First-principles data

Crystal & Case & Functional & Remark & Lowest principal static k-value & Middle eigenvalue of ε$_{static}$ & Largest principal component of the total (electronic + ionic) static dielectric tensor \\
\hline
rutile TiO2 with 1 Lu for Ti and 1 interstitial H in 8 formula units & lowest arrangement found, stress-free, space group P1, the ideal rutile cell's axes a ≤ b, single domain at 0 K and fixed strain & r2SCAN+rVV10 with PBEsol's Born charges and ε∞ & this method missed its lab check; undoped rutile TiO2 comes out much too soft & 35.4 & 77.3 & 110 \\
perovskite-phase LaAlO$_{3}$ & (110) epilayer, biaxial strain 0%, SG C2/c, pseudocubic a ≤ b, single domain, T = 0 K, const. strain & LDA & not checked against measurements; its symmetry isn't settled & 24.2 & 24.4 & 27.7 \\
rutile TiO$_{2}$ with 2 Ti replaced by Sc and 1 oxygen vacancy in a supercell of 8 formula units & lowest-energy configuration found, (101) film epitaxially strained to MoO$_{2}$, space group P1, ideal rutile axes, single domain at 0 K and constant strain & LDA & the same calculation in r2SCAN+rVV10 missed its lab check; undoped rutile TiO2 comes out much too soft & 18.0 & 38.0 & 70.4 \\
perovskite SrTiO$_{3}$ with 7 Ti replaced by Hf in a supercell of 8 formula units & one quasi-random atomic arrangement, lattice vectors frozen at their stress-free values, symmetry P$\bar{1}$, pseudo-cubic axes a, b, c from shortest to longest, one domain at 0 K & r2SCAN+rVV10 with PBEsol's Born charges and ε∞ & this method missed its lab check; omits the quantum motion that keeps real SrTiO3 non-polar & 37.8 & 39.5 & 49.2 \\
anatase TiO$_{2}$ with 2 Ti replaced by Te in a supercell of 8 formula units & one SQS realization, zero-stress geometry, symmetry P$\bar{1}$, undistorted anatase axes a ≤ b, monodomain at 0 K with strain held fixed & PBEsol & the same calculation in r2SCAN+rVV10 missed its lab check & 24.6 & 27.3 & 72.6 \\
rutile TiO$_{2}$ with 2 Ti replaced by Al and 1 oxygen vacancy in a supercell of 16 formula units & most stable configuration found, (100)-oriented film, +2% in-plane biaxial strain, P1 symmetry, axes of the ideal rutile cell, monodomain at 0 K and fixed strain & PBEsol & the same calculation in r2SCAN+rVV10 missed its lab check; the rutile cell can't hold a distortion that may lower it; the cell is polar, so this may be a frozen ferroelectric's response; undoped rutile TiO2 comes out much too soft & 73.0 & 90.2 & 99.6 \\
coherent rutile TiO$_{2}$/SiO$_{2}$ multilayer with periodic (001) stacking & 3 and 3 cation planes in turn, stress-free, space group Amm2, the ideal rutile cell's axes a ≤ b, single domain at 0 K and fixed strain & LDA & the same calculation in r2SCAN+rVV10 missed its lab check; the cell is polar, so this may be a frozen ferroelectric's response; undoped rutile TiO2 comes out much too soft & 21.9 & 24.5 & 47.5 \\
germanium-alloyed rutile TiO$_{2}$ containing 1 Ge in place of Ti per 16 formula units & stress-free, space group Fmmm, the ideal rutile cell's axes a ≤ b, single domain at 0 K and fixed strain & PBEsol & the same calculation in r2SCAN+rVV10 missed its lab check; a very soft mode makes the permittivity uncertain along one axis; functionals disagree over twofold along one direction; undoped rutile TiO2 comes out much too soft & 257 & 260 & 760 \\